Computed values

O on C's site near the interface of SiO2 on the polar faces of 4H-SiC, 3.6 Å into the 4H-SiC from interface 2, the C face, (000-1), of 4H-SiC against SiO2, at a site bonded to 4 Si / HSE06 (remark: one site in one model; a metastable level; this method missed its lab check) / transition level above valence band of 4H-SiC (+2/+1): 1.60 eV / transition level below conduction band of 4H-SiC (+2/+1): 1.54 eV / transition level above valence band of amorphous SiO2 (+2/+1): 4.00 eV / transition level below conduction band of amorphous SiO2 (+2/+1): 3.47 eV / transition level above valence band of 4H-SiC (+1/0): 1.35 eV / transition level below conduction band of 4H-SiC (+1/0): 1.78 eV